Crystal & Case & Method & Remark & Result \\
\hline
dried amorphous SiO2, with strained, exposed Si and 1.4 free OH per nm² & N atom (bonded to 2 C and Si; one of 2 alike) of intact adsorbed SiH(NMe2)3, coverage 0.69 per nm² & HSE06 ΔSCF on r²SCAN+rVV10 geometries & its lab check passed, but had no case like this; one small patch, and a learned potential made the glass; the surface is metastable, as it has a lower form; at best metastable, as a reacted form is lower & binding energy E$_{b}$ of the nitrogen 1s level with respect to the vacuum level of the surface without adsorbates (calibrated to one measured line) 404.78 eV \\
p(2×2) asymmetric-dimer reconstruction of clean Ge(100) & N atom (in C8H24N4Ta; bonded to 2 C and Ta; N-C 1.45 to 1.46 Å, N-Ta 1.97 Å) of reacted Ta(NMe2)5 (split into C8H24N4Ta (on Ge) and C2H6N (on Ge)), 0.78 nm⁻² coverage & HSE06 ΔSCF on r²SCAN+rVV10 geometries & its lab check passed, but had no case like this; other products may be lower & binding energy E$_{b}$ of the nitrogen 1s level with respect to the vacuum level of the surface without adsorbates (calibrated to one measured line) 403.63 eV \\
β-Si3N4(0001) with 6.0 NH2 and 6.0 NH per nm² & N atom (in a molecule with no bond to the surface; bonded to 2 C and Ta; N-C 1.45 Å, N-Ta 2.04 Å; one of 4 alike) of intact adsorbed Ta(NMe2)5, coverage 0.67 per nm² & HSE06 ΔSCF on r²SCAN+rVV10 geometries & its lab check passed, but had no case like this & binding energy E$_{b}$ of the nitrogen 1s level with respect to the vacuum level of the surface without adsorbates (calibrated to one measured line) 402.00 eV; N 1s chemical shift referenced to the substrate's own N 1s line 1.56 eV \\
fluorinated m-HfO$_{2}$($\bar{1}$11) at a coverage of 18.3 F atoms nm⁻² & N atom (bonded to 2 C and Hf, and to Hf of the surface) of intact adsorbed HfCp(NMe2)3, 0.76 nm⁻² coverage & r²SCAN ΔSCF on r²SCAN+rVV10 geometries & its lab check passed, but had no case like this; the surface is metastable, as it has a lower form; a bond of the surface opens & binding energy E$_{b}$ of the nitrogen 1s level with respect to the vacuum level of the surface without adsorbates (calibrated to one measured line) 405.78 eV \\
bare C54-TiSi2(001) & N atom (in C6H18HfN3; bonded to 2 C and Hf, and to Ti of the surface; one of 2 alike) of reacted HfCp(NMe2)3 (split into C6H18HfN3 (on Si and Ti) and C5H5 (on Ti)), coverage 0.64 per nm² & r²SCAN ΔSCF on r²SCAN+rVV10 geometries & its lab check passed, but had no case like this; the thin slab distorts; the surface is metastable, as it has a lower form; other products may be lower & N 1s core-level binding energy relative to E$_{F}$ (calibrated against one experimental peak) 398.38 eV \\
pristine W(110) & N atom (bonded to 2 C and Ta; one of 2 alike) of intact adsorbed Ta(NMe2)5, 0.88 nm⁻² coverage & RPBE ΔSCF on r²SCAN+rVV10 geometries & its lab check passed, but had no case like this; partly dissociated, with a bond stretched by over 18%; at best metastable, as a reacted form is lower; the hole is probably overscreened in this small cell; a charge-transfer final state, so the main line may lie higher & N 1s core-level binding energy relative to E$_{F}$ (calibrated against one experimental peak) 398.02 eV \\
pristine Cu(111) & N atom (bonded to 2 C and Zr, and to Cu of the surface; one of 3 alike) of intact adsorbed ZrCp(NMe2)3, 0.67 nm⁻² coverage & r²SCAN ΔSCF on r²SCAN+rVV10 geometries & its lab check passed, but had no case like this & N 1s core-level binding energy relative to E$_{F}$ (calibrated against one experimental peak) 398.44 eV \\
NH-terminated TiN(111) (1 ML of NH on the sites of the next N layer) & surface N atom (bonded to H and 3 Ti, and to Hf of the adsorbate; donating an H bond to Cl; 0.1 Å above the adsorbate-free surface's top heavy atom; one of 2 alike) beside intact adsorbed HfCl4, 1.08 nm⁻² coverage & RPBE ΔSCF on r²SCAN+rVV10 geometries & its lab check passed, but had no case like this; an idealized termination & N 1s core-level binding energy relative to E$_{F}$ (calibrated against one experimental peak) 396.88 eV; N 1s chemical shift referenced to the substrate's own N 1s line -0.34 eV \\
bare GaN (10$\bar{1}$0) substrate & surface N atom (bonded to 3 Ga, and to C of the adsorbate; 0.1 Å above the adsorbate-free surface's top heavy atom) beside reacted Pt(MeCp)Me3 (split into C8H13Pt (on Ga and N) and CH3 (on Ga)), 1.01 nm⁻² coverage & PBEsol ΔSCF on r²SCAN+rVV10 geometries & its lab check passed, but had no case like this; other products may be lower & binding energy E$_{b}$ of the nitrogen 1s level with respect to the vacuum level of the surface without adsorbates (calibrated to one measured line) 403.24 eV; N 1s chemical shift referenced to the substrate's own N 1s line 1.16 eV \\
OH/H-terminated Si(100)-(2×1) (one of each per dimer, all OH on the same side of the dimer row) & N atom (in C12H31MoN4; bonded to 2 C and Mo; accepting an H bond from O) of reacted Mo(NtBu)2(NMe2)2 (turned into C12H31MoN4 (with H from the slab, on O)), 0.42 nm⁻² coverage & PBEsol ΔSCF on r²SCAN+rVV10 geometries & its lab check passed, but had no case like this; the surface is metastable, as it has a lower form; other products may be lower & binding energy E$_{b}$ of the nitrogen 1s level with respect to the vacuum level of the surface without adsorbates (calibrated to one measured line) 402.49 eV \\
pristine Mo(110) & N atom (bonded to 2 C and Si, and to Mo of the surface; one of 2 alike) of intact adsorbed SiH2(NEt2)2, 0.65 nm⁻² coverage & r²SCAN ΔSCF on r²SCAN+rVV10 geometries & its lab check passed, but had no case like this; at best metastable, as a reacted form is lower & N 1s core-level binding energy relative to E$_{F}$ (calibrated against one experimental peak) 398.78 eV \\
clean (101)-oriented anatase-type TiO$_{2}$ surface & N atom (bonded to 2 N, and to Ti of the surface) of intact adsorbed benzotriazole, 0.86 nm⁻² coverage & r²SCAN ΔSCF on r²SCAN+rVV10 geometries & its lab check passed, but had no case like this & binding energy E$_{b}$ of the nitrogen 1s level with respect to the vacuum level of the surface without adsorbates (calibrated to one measured line) 406.19 eV \\
bare AlN (10$\bar{1}$0) substrate & surface N atom (bonded to 3 Al, and to Si of the adsorbate; 0.1 Å above the adsorbate-free surface's top heavy atom) beside the adsorbed product of the step SiH3(NiPr2) → SiH3* + NiPr2*, 1.08 nm⁻² coverage & HSE06 ΔSCF on r²SCAN+rVV10 geometries & its lab check passed, but had no case like this; the product may have lower forms & binding energy E$_{b}$ of the nitrogen 1s level with respect to the vacuum level of the surface without adsorbates (calibrated to one measured line) 402.17 eV; N 1s chemical shift referenced to the substrate's own N 1s line 1.05 eV \\
Ir(111) surface with a 1/4 ML (2×2) oxygen overlayer in fcc hollow sites & N atom (bonded to 2 H and C, and to Ir of the surface; donating 2 H bonds to O) of intact adsorbed MeNH2, 0.98 nm⁻² coverage & RPBE ΔSCF on r²SCAN+rVV10 geometries & its lab check passed, but had no case like this & N 1s core-level binding energy relative to E$_{F}$ (calibrated against one experimental peak) 399.93 eV \\
zinc-blende ZnS(110) with mixed molecular and dissociated H$_{2}$S, one per top Zn, one third as SH and H & N atom (in NH4, which has no bond to the surface; bonded to 4 H; donating 3 H bonds to S) of reacted NH3 (turned into NH4 (with H from the slab, with no bond to the surface)), 0.82 nm⁻² coverage & r²SCAN ΔSCF on r²SCAN+rVV10 geometries & its lab check passed, but had no case like this; the surface is metastable, as it has a lower form; other products may be lower & binding energy E$_{b}$ of the nitrogen 1s level with respect to the vacuum level of the surface without adsorbates (calibrated to one measured line) 407.10 eV \\
OH-terminated m-ZrO$_{2}$($\bar{1}$11) (4.5 bridging OH nm⁻²) & N atom (in C6H16HfN2; bonded to 2 C and Hf; accepting an H bond from O) of the adsorbed product of the step O-H* + O-Hf(NEtMe)3* → (O)2Hf(NEtMe)2* + HNEtMe (earlier: Hf(NEtMe)4 binds at O-H and loses NEtMe as HNEtMe), 0.75 nm⁻² coverage & PBEsol ΔSCF on r²SCAN+rVV10 geometries & its lab check passed, but had no case like this; the product may have lower forms & binding energy E$_{b}$ of the nitrogen 1s level with respect to the vacuum level of the surface without adsorbates (calibrated to one measured line) 402.43 eV \\